Calculated properties

HSE predicts that In-site Ga (Ga_In) in cubic indium oxide (charge +1, spin 1/2, on the In site with 6 O at a mean 2.18 Å, about C1 symmetry, nucleus: In with 6 O at 2.12 to 2.23 Å, 2.23 Å from the atom with the most spin) (remark: the isotropic part lacks core polarization) has a ¹¹⁵In HFC tensor principal value closest to zero of -165 MHz, an A(¹¹⁵In) principal value (second largest in magnitude) of -168 MHz and a ¹¹⁵In hyperfine A-tensor eigenvalue with the largest absolute value of -180 MHz.